Simulation summary

When a missing magnesium atom in orthorhombic magnesium silicon nitride is calculated with r2SCAN with HSE06 band edges (remark: further charges may be stable), the 0–0 transition energy for electron capture starting from charge state -1 is 3.45 eV, the lattice relaxation energy for electron capture by the -1 charge state is 0.78 eV, the mean phonon energy ħω for electron capture at q = -1 is 86 meV, the lower bound on the HR factor for electron capture at charge -1 is 9.0, the classical barrier for nonradiative electron capture in the -1 charge state is 2.29 eV and the PL band maximum ħω_max for radiative capture of a CBM electron in charge state -1 is 2.67 eV.
When a dilute solid solution of silicon in CaZn2 (#194) is calculated with r²SCAN (remark: it replaces Zn; with a chemical potential of -0.34 eV for the replaced atom), the solution enthalpy referenced to the pure solute element is -0.60 eV.
When a (011) slab of Cu2ZrF8 (#23) (F-terminated, with CuF beneath, from the bulk band edges) is calculated with HSE06, the electron affinity χ is 4.64 eV.
We ran r2SCAN with HSE06 band edges on a missing oxygen atom in BaSr4Au2O8 (#139) (remark: further charges may be stable) and found that its transition level ε(+2/+1) measured from the VBM is 0.35 eV, its transition level ε(+2/+1) measured down from the CBM is 2.66 eV, its transition level ε(+1/0) measured from the VBM is 1.37 eV and its transition level ε(+1/0) measured down from the CBM is 1.65 eV.
When a (010) slab of BaCa(BO3)F (barium calcium borate fluoride) (#8) (O-terminated, with CaF beneath, from the bulk band edges) is calculated with HSE06, the electron affinity χ is 0.99 eV.
We ran r2SCAN with HSE06 band edges on Mg vacancy in CaMgGe2O6 (C2/c) (remark: further charges may be stable) and found that its 0–0 transition energy for electron capture starting from charge state -1 is 2.99 eV, its lattice relaxation energy for electron capture by the -1 charge state is 1.15 eV, its mean phonon energy ħω for electron capture at q = -1 is 64 meV, its lower bound on the HR factor for electron capture at charge -1 is 17.9, its classical barrier for nonradiative electron capture in the -1 charge state is 0.73 eV and its PL band maximum ħω_max for radiative capture of a CBM electron in charge state -1 is 1.84 eV.
When a (100) slab of HfTiS4 (#12) (terminated by 2 S, with HfTi beneath) is calculated with r2SCAN+rVV10, the work of cleavage is 21.1 meV/Å² and the mean tensile surface stress (τ11 + τ22)/2 is 0.0 N/m.
When an yttrium substitutional on aluminum adjacent to a scandium substitutional on aluminum in wurtzite aluminium nitride (#186) is calculated with r²SCAN, the transition level ε(+1/0) measured from the VBM is -0.26 eV and the transition level ε(0/-1) measured from the VBM is 4.79 eV.
When a missing hafnium atom adjacent to a titanium substitutional on hafnium in monoclinic hafnium(IV) oxide is calculated with HSE06 (remark: Ti_Hf–v_Hf(-4) may not be converged; Ti_Hf–v_Hf can rearrange into a lower defect), the total magnetisation (charge state -4) is 0 μB.
When a missing oxygen atom adjacent to an aluminum substitutional on silicon in sinoite (disilicon dinitride oxide) is calculated with PBE0, the pairing energy for Al_Si⁻¹ + v_O⁺² ⇌ (Al_Si-v_O)⁺¹ (isolated defects minus complex) is 1.96 eV and the pairing energy for Al_Si⁻¹ + v_O⁰ ⇌ (Al_Si-v_O)⁻¹ (isolated defects minus complex) is 0.38 eV.
We ran r²SCAN on a (001) slab of YScS3 (#62) (terminated by 2 S, with S beneath) and found that its mean tensile surface stress (τ11 + τ22)/2 is 1.3 N/m.
When the (001) surface of BaRh2(P2O7)2 (P-1) (ending in O over O, from the bulk band edges) is calculated with r²SCAN, the electron affinity χ is 6.03 eV.